Calculated properties

Calculations on CaScSe2 [R-3m, rhombohedral] (using the CaYSe2 cell parameters) with r2SCAN yield a DOS within ~0.2 eV of EF of 0.569 states/eV per atom, a ⟨vF⟩ of 4.004 10⁵ m/s, an orientationally averaged unscreened plasma frequency of 3.610 eV, a basal-plane Drude plasma energy ħω_p of 3.943 eV, an unscreened plasma frequency along c of 2.828 eV and a ρ0λ averaged over transport directions of 18.47 10⁻¹⁶ Ω m².